First-principles data

Al3Ti (titanium trialuminide) in I4/mmm, point defect Ti_Al, TiAl3 prototype, Wyckoff site with 4 equivalent positions per conventional cell, site symmetry -4m2 / r2SCAN + dilute-defect thermodynamics with r2SCAN vibrations (remark: not checked against measurements; uses lower magnetic states in which it wasn't relaxed) / log₁₀ of the thermal-equilibrium defect concentration per lattice site at 400 °C at exact stoichiometry -13.2 / lg c_d at thermal equilibrium, 400 °C, +0.2 at.% Al off stoichiometry, c_d per lattice site -20.3 / lg c_d at thermal equilibrium, 400 °C, +0.2 at.% Ti off stoichiometry, c_d per lattice site -6.2
HfSi in Pnma, Hf on Si's site paired with interstitial Si, lowest such form found / r2SCAN + dilute-defect thermodynamics with r2SCAN vibrations (remark: not checked against measurements) / log₁₀ of the thermal-equilibrium defect concentration per lattice site at 400 °C at exact stoichiometry -56.1 / lg c_d at thermal equilibrium, 400 °C, +0.2 at.% Hf off stoichiometry, c_d per lattice site -42.1 / lg c_d at thermal equilibrium, 400 °C, +0.2 at.% Si off stoichiometry, c_d per lattice site -66.7
ZrSi2 in Cmcm, Zr on Si's site paired with interstitial Si, lowest such form found / PBEsol + dilute-defect thermodynamics with r2SCAN vibrations (remark: not checked against measurements) / log₁₀ of the thermal-equilibrium defect concentration per lattice site at 400 °C at exact stoichiometry -42.2 / lg c_d at thermal equilibrium, 400 °C, +0.2 at.% Si off stoichiometry, c_d per lattice site -48.6 / lg c_d at thermal equilibrium, 400 °C, +0.2 at.% Zr off stoichiometry, c_d per lattice site -28.3
Al2Ca in Fd-3m, point defect Al_Ca / PBEsol + dilute-defect thermodynamics with r2SCAN vibrations (remark: not checked against measurements) / log₁₀ of the thermal-equilibrium defect concentration per lattice site at 400 °C at exact stoichiometry -9.1 / lg c_d at thermal equilibrium, 400 °C, +0.2 at.% Al off stoichiometry, c_d per lattice site -2.7 / lg c_d at thermal equilibrium, 400 °C, +0.2 at.% Ca off stoichiometry, c_d per lattice site -16.3
NiSi (nickel monosilicide) in Pnma, point defect Si_i, most stable open-site configuration found, dumbbells excluded / PBEsol + dilute-defect thermodynamics with r2SCAN vibrations (remark: not checked against measurements) / log₁₀ of the thermal-equilibrium defect concentration per lattice site at 400 °C at exact stoichiometry -23.8 / lg c_d at thermal equilibrium, 400 °C, +0.2 at.% Ni off stoichiometry, c_d per lattice site -29.0 / lg c_d at thermal equilibrium, 400 °C, +0.2 at.% Si off stoichiometry, c_d per lattice site -17.7
PdSi (palladium monosilicide) in Pnma, point defect Si_i, most stable open-site configuration found, dumbbells excluded / r2SCAN + dilute-defect thermodynamics with r2SCAN vibrations (remark: not checked against measurements) / log₁₀ of the thermal-equilibrium defect concentration per lattice site at 400 °C at exact stoichiometry -20.8 / lg c_d at thermal equilibrium, 400 °C, +0.2 at.% Pd off stoichiometry, c_d per lattice site -24.9 / lg c_d at thermal equilibrium, 400 °C, +0.2 at.% Si off stoichiometry, c_d per lattice site -17.5
Al3Y in P63/mmc, point defect Y_i, Y interstitial sharing an Al site with the Al atom, Y-Al axis ≈ ⟨1-10⟩ / PBEsol + dilute-defect thermodynamics with r2SCAN vibrations (remark: not checked against measurements) / log₁₀ of the thermal-equilibrium defect concentration per lattice site at 400 °C at exact stoichiometry -30.3 / lg c_d at thermal equilibrium, 400 °C, +0.2 at.% Al off stoichiometry, c_d per lattice site -36.9 / lg c_d at thermal equilibrium, 400 °C, +0.2 at.% Y off stoichiometry, c_d per lattice site -20.2
Os2Al3 in I4/mmm, point defect V_Os / PBEsol + dilute-defect thermodynamics with r2SCAN vibrations (remark: the same calculation in r2SCAN missed its lab check on diffusion in compounds; uses lower magnetic states in which it wasn't relaxed) / log₁₀ of the thermal-equilibrium defect concentration per lattice site at 400 °C at exact stoichiometry -13.7 / lg c_d at thermal equilibrium, 400 °C, +0.2 at.% Al off stoichiometry, c_d per lattice site -8.7 / lg c_d at thermal equilibrium, 400 °C, +0.2 at.% Os off stoichiometry, c_d per lattice site -18.7
ScAl in Pm-3m, point defect V_Al / PBEsol + dilute-defect thermodynamics with r2SCAN vibrations (remark: the same calculation in r2SCAN missed its lab check on diffusion in compounds) / log₁₀ of the thermal-equilibrium defect concentration per lattice site at 400 °C at exact stoichiometry -8.0 / lg c_d at thermal equilibrium, 400 °C, +0.2 at.% Al off stoichiometry, c_d per lattice site -9.7 / lg c_d at thermal equilibrium, 400 °C, +0.2 at.% Sc off stoichiometry, c_d per lattice site -6.2
CoSi (cobalt monosilicide) in P213, point defect Co_Si / PBEsol + dilute-defect thermodynamics with r2SCAN vibrations (remark: not checked against measurements; the vibrations' electronic state is unsure) / log₁₀ of the thermal-equilibrium defect concentration per lattice site at 400 °C at exact stoichiometry -9.8 / lg c_d at thermal equilibrium, 400 °C, +0.2 at.% Co off stoichiometry, c_d per lattice site -2.7 / lg c_d at thermal equilibrium, 400 °C, +0.2 at.% Si off stoichiometry, c_d per lattice site -24.1
PdAl in P213, point defect V_Al / RPBE + dilute-defect thermodynamics with r2SCAN vibrations (remark: the same calculation in r2SCAN missed its lab check on diffusion in compounds) / log₁₀ of the thermal-equilibrium defect concentration per lattice site at 400 °C at exact stoichiometry -11.2 / lg c_d at thermal equilibrium, 400 °C, +0.2 at.% Al off stoichiometry, c_d per lattice site -14.8 / lg c_d at thermal equilibrium, 400 °C, +0.2 at.% Pd off stoichiometry, c_d per lattice site -7.7
NbSi2 (niobium disilicide) in P6222, point defect V_Si / PBEsol + dilute-defect thermodynamics with r2SCAN vibrations (remark: the same calculation in r2SCAN missed its lab check on diffusion in compounds) / log₁₀ of the thermal-equilibrium defect concentration per lattice site at 400 °C at exact stoichiometry -17.9 / lg c_d at thermal equilibrium, 400 °C, +0.2 at.% Nb off stoichiometry, c_d per lattice site -11.1 / lg c_d at thermal equilibrium, 400 °C, +0.2 at.% Si off stoichiometry, c_d per lattice site -24.5